{"compound": "L10 TiAl", "system": "SL with (m, n) = (1, 1)", "method": "vdW-DF-cx", "resistivity times mean free path, ρλ (along c) [10⁻¹⁶ Ω m²]": 10.31}
{"compound": "RuOs", "space_group": "P-6m2", "system": "1 + 1 superlattice", "method": "DFT-PBE", "resistivity times mean free path, ρλ (along c) [10⁻¹⁶ Ω m²]": 4.112}